First-principles data

According to r²SCAN, V_Si + 3 H near the Si4O5N2/Si(001) interface (3.4 Å from interface 1 on the Si side) (remark: one site in one model; this method missed its lab check) has a Si-H bond length, charge state 0 of 1.479 Å, a harmonic wavenumber of the Si-H stretching vibration for charge state 0 of 2239 cm^-1, an anharmonic Si-H stretch LVM frequency, charge state 0 of 2164 cm^-1, a Si-D stretch frequency in the harmonic approximation, charge state 0 of 1611 cm^-1 and an anharmonic Si-D stretch wavenumber at charge state 0 of 1572 cm^-1.
At the r²SCAN level, an N vacancy with added 2 H near the interface of Si3N4 on Si(001) (2.1 Å into the amorphous Si3N4 from interface 1) (remark: one site in one model; the defect moves or rebonds away from this site; this method missed its lab check) shows a Si-H bond length, charge state -1 of 1.471 Å, a harmonic wavenumber of the Si-H stretching vibration for charge state -1 of 2262 cm^-1, an anharmonic Si-H stretch LVM frequency, charge state -1 of 2192 cm^-1, a Si-D stretch frequency in the harmonic approximation, charge state -1 of 1627 cm^-1 and an anharmonic Si-D stretch wavenumber at charge state -1 of 1591 cm^-1.